Simulation summary

Na3AsS3 (sodium thioarsenite) in R3c, no. 161 by r2SCAN → maximum electromechanical coupling coefficient k_t² 15.5 %, d_33,max 33.1 pC/N, maximum longitudinal piezoelectric constant e_33 0.70 C m⁻², maximum e31,f 0.27 C m⁻², maximum longitudinal piezoelectric voltage coefficient 264.6 mV m/N, maximum energy harvesting figure of merit e31,f²/ε 0.6 GPa
Dy3GaO6 in Cmc2_1, no. 36 by r2SCAN → maximum electromechanical coupling coefficient k_t² 0.4 %, d_33,max 2.6 pC/N, maximum longitudinal piezoelectric constant e_33 0.32 C m⁻², maximum e31,f 0.39 C m⁻², maximum longitudinal piezoelectric voltage coefficient 21.4 mV m/N, maximum energy harvesting figure of merit e31,f²/ε 1.3 GPa
Sr2SiS4 in P2_1, no. 4 by r2SCAN → maximum electromechanical coupling coefficient k_t² 24.6 %, d_33,max 45.8 pC/N, maximum longitudinal piezoelectric constant e_33 1.73 C m⁻², maximum e31,f 0.87 C m⁻², maximum longitudinal piezoelectric voltage coefficient 165.8 mV m/N, maximum energy harvesting figure of merit e31,f²/ε 4.0 GPa
Na2CuSbBr6 in R3, no. 146 by r2SCAN+rVV10 → maximum electromechanical coupling coefficient k_t² 3.1 %, d_33,max 15.4 pC/N, maximum longitudinal piezoelectric constant e_33 0.23 C m⁻², maximum longitudinal piezoelectric voltage coefficient 210.0 mV m/N, piezoelectric d coefficient for hydrostatic loading 6.0 pC/N, max. piezoelectric shear coefficient d_shear 18.8 pC/N
ZnZrO3 (zinc zirconate) in R3c, no. 161 by r2SCAN → maximum electromechanical coupling coefficient k_t² 4.4 %, d_33,max 5.4 pC/N, maximum longitudinal piezoelectric constant e_33 1.93 C m⁻², maximum e31,f 1.47 C m⁻², maximum longitudinal piezoelectric voltage coefficient 19.8 mV m/N, maximum energy harvesting figure of merit e31,f²/ε 6.2 GPa
K2TeS2 in Imm2, no. 44 by r2SCAN+rVV10 → maximum electromechanical coupling coefficient k_t² 52.2 %, d_33,max 89.4 pC/N, maximum longitudinal piezoelectric constant e_33 2.32 C m⁻², maximum longitudinal piezoelectric voltage coefficient 235.5 mV m/N, piezoelectric d coefficient for hydrostatic loading 75.7 pC/N, max. piezoelectric shear coefficient d_shear 72.8 pC/N
KMgBO3 in P213 by r2SCAN → maximum electromechanical coupling coefficient k_t² 0.2 %, d_33,max 1.7 pC/N, maximum longitudinal piezoelectric constant e_33 0.10 C m⁻², maximum e31,f 0.10 C m⁻², maximum longitudinal piezoelectric voltage coefficient 33.2 mV m/N, maximum energy harvesting figure of merit e31,f²/ε 0.2 GPa
Li5H4F in R3m, no. 160 by r2SCAN → maximum electromechanical coupling coefficient k_t² 19.7 %, d_33,max 25.5 pC/N, maximum longitudinal piezoelectric constant e_33 0.82 C m⁻², maximum e31,f 0.72 C m⁻², maximum longitudinal piezoelectric voltage coefficient 301.3 mV m/N, maximum energy harvesting figure of merit e31,f²/ε 7.6 GPa
Zn2ScSbO6 in R3, no. 146 by r2SCAN → maximum electromechanical coupling coefficient k_t² 1.7 %, d_33,max 3.7 pC/N, maximum longitudinal piezoelectric constant e_33 0.89 C m⁻², maximum e31,f 0.99 C m⁻², maximum longitudinal piezoelectric voltage coefficient 24.2 mV m/N, maximum energy harvesting figure of merit e31,f²/ε 4.2 GPa
Li2MgBr4 in I-42m, no. 121 by r2SCAN+rVV10 → maximum electromechanical coupling coefficient k_t² 3.6 %, d_33,max 10.3 pC/N, maximum longitudinal piezoelectric constant e_33 0.20 C m⁻², maximum e31,f 0.20 C m⁻², maximum longitudinal piezoelectric voltage coefficient 244.7 mV m/N, maximum energy harvesting figure of merit e31,f²/ε 0.9 GPa
Li3AsSe4 in I-42m, no. 121 by r2SCAN → maximum electromechanical coupling coefficient k_t² 0.4 %, d_33,max 4.1 pC/N, maximum longitudinal piezoelectric constant e_33 0.12 C m⁻², maximum e31,f 0.17 C m⁻², maximum longitudinal piezoelectric voltage coefficient 59.8 mV m/N, maximum energy harvesting figure of merit e31,f²/ε 0.4 GPa
SrZnF4 in Cmc2_1, no. 36 by r2SCAN → maximum electromechanical coupling coefficient k_t² 2.7 %, d_33,max 14.1 pC/N, maximum longitudinal piezoelectric constant e_33 0.55 C m⁻², maximum e31,f 1.07 C m⁻², maximum longitudinal piezoelectric voltage coefficient 99.8 mV m/N, maximum energy harvesting figure of merit e31,f²/ε 9.3 GPa